YV2CoH6 [Amm2] was studied in PET-OMat-S (machine-learned potential), where its heat of formation equals -0.15 eV per atom.
Within MACE-MPA-0+D3(BJ) (machine-learned potential), PbSrTi₂O₆ [Fm3̄m, #225] is found to have a heat of formation of -2.95 eV per atom.
KCNSe [Pbcm, #57] was studied in vdW-DF, where its heat of formation equals -0.50 eV per atom.
CeCo₂Ga₂ [I4/mmm, #139] was studied in DFT-PBEsol, where its heat of formation equals -0.38 eV per atom.
Within PBE+D3, ordered ZnSe₀.₂Te₀.₈ [R3m, #160] is found to have a heat of formation of -0.35 eV per atom.
Pb3Ge2Sn [P3m1] was studied in DFT-PBE, where its heat of formation equals 0.23 eV per atom.
antiperovskite La3AlN [Pm-3m] was studied in DFT-PBEsol, where its heat of formation equals -0.81 eV per atom.
PtCoNi₂Si₂ [P3m1, #156] was studied in DFT (LDA), where its heat of formation equals -0.58 eV per atom.